crystal	system	functional	result
H/Ge(001)-(2×1), H-covered everywhere but the reaction site	reaction Cl* + H* → HCl(g) (recombinative desorption) at facing atoms of two dimer rows (Ge-Cl and Sn-H), 2.56 nm² cell	r²SCAN+rVV10	R(Cl-H) in the transition-state geometry, new bond 1.35 angstrom; transition-state interatomic distance of the Sn–H bond broken in the reaction 2.34 angstrom; transition-state interatomic distance of the Ge–Cl bond broken in the reaction 3.09 angstrom; lower bound on ν_imag at the transition state 69 cm-1
H/Ge(001)-(2×1), H-covered everywhere but the reaction site	reaction BCl2* + H* → BCl* + HCl(g) (elimination from an adsorbed fragment; the group's Cl leaves with the other site's H, and its B atom bonds to that site) at neighbouring atoms of two dimers in one row (Ge-BCl2 and Ge-H), 2.56 nm² cell	r²SCAN+rVV10	R(Cl-H) in the transition-state geometry, new bond 1.62 angstrom; R(B-Ge) in the transition-state geometry, new bond 2.34 angstrom; transition-state interatomic distance of the B–Cl bond broken in the reaction 2.46 angstrom; transition-state interatomic distance of the Ge–H bond broken in the reaction 2.09 angstrom; lower bound on ν_imag at the transition state 696 cm-1